compound; space group; method; energy of mixing from Ag3O and Cu3O in the P-31m structure [meV/atom]
Cu₃Ag₃O₂; P1; HSE12; 20.63